Calculated properties

tetragonal TiPbO3 (P4mm), +2% uniaxial strain along [100], other dimensions held; evGW0@r2SCAN; computed E_gap: 4.07 eV
triclinic ordered In2STe1.5Se0.5 (P1), -1% biaxial strain in the (010) plane; DD-RSH-CAM; computed E_gap: 2.10 eV
tetragonal W3Ta2Nb (P4/mmm); AM05; computed E_gap: 0.00 eV
NiAs-type MgTe, -3% biaxial strain in the (11-20) plane; TASK; computed E_gap: 2.62 eV [experiment: unstrained MgTe (phase not stated): band gap 3.6 eV]
tetragonal SnPbIn2Rb2 (P4mm), +3.6% shear strain between [001] and [110]; r2SCAN meta-GGA; computed E_gap: 0.00 eV
Ta6O (C2/m), -1.2% biaxial strain in the (001) plane; HSE06 hybrid DFT; computed E_gap: 0.00 eV
trigonal BiCdTlCl6 (P312); HSE06 hybrid DFT; computed E_gap: 4.54 eV
Ti2RhPt (P4/mmm); HISS; computed E_gap: 0.00 eV